Simulation summary

SiTa (P2_13) / r²SCAN / mean density of states in a window of roughly ±0.2 eV centred on E_F: 0.287 states/eV per atom / Hill-averaged shear modulus G_H: 106.3 GPa / Young's modulus E in the Hill approximation: 271.5 GPa / C11: 376.4 GPa / C12: 116.3 GPa / C44: 92.85 GPa